crystal	theory	remark	log10(k∞/s⁻¹) at 200 °C	log10(k∞/s⁻¹) at 300 °C	log10(k∞/s⁻¹) at 400 °C
gas-phase reaction SiH3(NHiPr) → SiH3(NH2) + propene	transition-state theory on ωB97M-V//PBE0-D3(BJ)	not checked against measurements	-19.9	-14.1	-10.0